Simulation summary

hybrid DFT (HSE06) predicts that Cr2NiB2 in P4/mbm has a density of states within about 0.4 eV of the Fermi level of 0.472 states/eV per atom. HSEsol predicts that a neutral Sc-site vacancy (VSc) in Ga5HfSc2 in I4mm (64-atom cell) has a density of states within about 0.4 eV of the Fermi level of 0.352 states/eV per atom. DFT (LDA) gives a neutral Mo vacancy (site 1 of 2) in Ta2Mo2Se5Te3 in P1 (24-atom cell) a density of states within about 0.4 eV of the Fermi level of 0.584 states/eV per atom. DFT-PBEsol predicts that Zr-site Hf (HfZr) in MnZrP in Pnma (12.5% Hf) has a density of states within about 0.4 eV of the Fermi level of 0.543 states/eV per atom, a spin polarisation near the Fermi level of -22.30 %, a net spin moment of the cell of 14.87 μB and a largest spin moment on one atom of 1.883 μB. DFT (r2SCAN) gives Ga4Pd8Y in C2/m a density of states within about 0.4 eV of the Fermi level of 0.388 states/eV per atom. DFT-PBEsol predicts that Co-site Zn (ZnCo) in CoTaZrSi2 in I-4m2 (1 in 5) has a density of states within about 0.4 eV of the Fermi level of 0.776 states/eV per atom, a spin polarisation near the Fermi level of -2.03 %, a net spin moment of the cell of 5.88 μB and a largest spin moment on one atom of 1.004 μB. HISS gives a neutral Se-site vacancy (VSe) (next to 3 Mo) in ReMo3S4Se4 in Pmm2 (24-atom cell) a density of states within about 0.4 eV of the Fermi level of 0.182 states/eV per atom. DFT (r2SCAN) predicts that a neutral Nb-site vacancy (VNb) in PdNb3 in Pm-3n (32-atom cell) has a density of states within about 0.4 eV of the Fermi level of 0.971 states/eV per atom. DFT-PBEsol predicts that a neutral Y-site vacancy (VY) (next to 2 Ca and 10 Y) in Y8Ca in I4/mmm (27-atom cell) has a density of states within about 0.4 eV of the Fermi level of 1.573 states/eV per atom. DFT (r2SCAN) predicts that Pt-site Cu (CuPt) in Pt2IrCr in P4/mmm (1 in 16) has a density of states within about 0.4 eV of the Fermi level of 0.961 states/eV per atom, a spin polarisation near the Fermi level of 45.96 %, a net spin moment of the cell of 20.16 μB and a largest spin moment on one atom of 2.997 μB. DFT (r2SCAN) gives AlGaInMn3 in Pm a density of states within about 0.4 eV of the Fermi level of 0.577 states/eV per atom, a spin polarisation near the Fermi level of -39.82 %, a largest spin moment on one atom of 3.559 μB and an energy of mixing from Mn3Ga2Al and Mn3In2Al in the Cmmm structure of 28.13 meV/atom. DFT (LDA) gives neutral Ge on the Ti site (GeTi) (10-fold site) in ZnTi4Ge7 in I-4m2 (48-atom cell) a density of states within about 0.4 eV of the Fermi level of 0.423 states/eV per atom. SOGGA gives NiFeZr6 in Fmmm a density of states within about 0.4 eV of the Fermi level of 1.068 states/eV per atom, a spin polarisation near the Fermi level of -2.78 % and a largest spin moment on one atom of 0.507 μB. DFT (LDA) predicts that γ-In4Ag9 has a density of states within about 0.4 eV of the Fermi level of 0.229 states/eV per atom. hybrid DFT (HSE06) predicts that Mo-site W (WMo) in A15 Mo3Ge in Pm-3n (16.7% W) has a density of states within about 0.4 eV of the Fermi level of 0.394 states/eV per atom. BEEF-vdW predicts that Al-site Fe (FeAl) (site 3 of 5) in Al5InN4P2 in Cm (1 in 15) has a density of states within about 0.4 eV of the Fermi level of 0.102 states/eV per atom, a spin polarisation near the Fermi level of -34.11 %, a net spin moment of the cell of 3.744 μB and a largest spin moment on one atom of 3.149 μB. DFT (r2SCAN) gives Mo-site Nb (NbMo) in GaMo6Si in Pm-3 (1 in 24) a density of states within about 0.4 eV of the Fermi level of 0.439 states/eV per atom. optB88-vdW gives neutral Tl on the Sc site (TlSc) in TlSc3B in Pm-3m (35-atom cell) a density of states within about 0.4 eV of the Fermi level of 0.791 states/eV per atom. WC gives a neutral Si vacancy (next to 1 Mo, 2 Nb, 5 Si and 2 W) in NbWMo2Si8 in I4/mmm (24-atom cell) a density of states within about 0.4 eV of the Fermi level of 0.405 states/eV per atom. hybrid DFT (HSE06) predicts that a neutral Ge-site vacancy (VGe) in ordered Sn0.5Ge0.25Si0.25 in P63mc (32-atom cell) has a density of states within about 0.4 eV of the Fermi level of 0.230 states/eV per atom. OFR2 predicts that BaMgAuGe2 in F222 has a density of states within about 0.4 eV of the Fermi level of 0.274 states/eV per atom. DFT-PBEsol gives I substituting for Se (5-fold site) in Pd3Se4 in P-1 (1 in 20) a density of states within about 0.4 eV of the Fermi level of 0.498 states/eV per atom. mBEEF predicts that Al-site Si (SiAl) (12-fold site) in Al5PtTi in P4/mmm (1 in 20) has a density of states within about 0.4 eV of the Fermi level of 0.458 states/eV per atom. DFT-PBEsol predicts that CrB-type YSi has a density of states within about 0.4 eV of the Fermi level of 0.543 states/eV per atom. SCAN predicts that a neutral Pb-site vacancy (VPb) in antiperovskite PbLa3C (40-atom cell) has a density of states within about 0.4 eV of the Fermi level of 0.640 states/eV per atom. DFT (r2SCAN) gives Ba2As in Fm-3m a density of states within about 0.4 eV of the Fermi level of 0.655 states/eV per atom. DFT (r2SCAN) predicts that ZnGeTe in P3m1 has a density of states within about 0.4 eV of the Fermi level of 0.358 states/eV per atom. DFT-PBEsol gives Hf3Cu5 in P4/mmm a density of states within about 0.4 eV of the Fermi level of 0.570 states/eV per atom. DFT (r2SCAN) predicts that Au-site Pd (PdAu) (site 3 of 3) in Ga3CuAu4La2 in P-4m2 (25% Pd) has a density of states within about 0.4 eV of the Fermi level of 0.545 states/eV per atom. OFR2 gives a neutral Sn-site vacancy (VSn) in SnHfS2Te2 in P-3m1 (24-atom cell) a density of states within about 0.4 eV of the Fermi level of 0.256 states/eV per atom. DFT (r2SCAN) predicts that neutral Ti on the Co site (TiCo) (site 2 of 2) in Al5Co4Ti in P4/mmm (40-atom cell) has a density of states within about 0.4 eV of the Fermi level of 0.568 states/eV per atom. BLYP gives a neutral Zr-on-Pt antisite in Zr2PtPdCu2In2 in P-4m2 (32-atom cell) a density of states within about 0.4 eV of the Fermi level of 0.557 states/eV per atom.